{"formula": "Ba5SnTe6", "sg": "C2/m, monoclinic", "case": "point defect Te_Sn, in the growth limit that most favours this defect", "xc": "r²SCAN+rVV10 with HSE06 band edges", "remark": "further charges may be stable", "formation energy with Fermi level in mid gap [eV]": 1.35}
{"formula": "Sr3Ta6Si4O26", "sg": "P-62m", "case": "interstitial H", "xc": "HSE06", "transition level above valence band (+1/-1) [eV]": 4.41, "transition level below conduction band (+1/-1) [eV]": 0.30}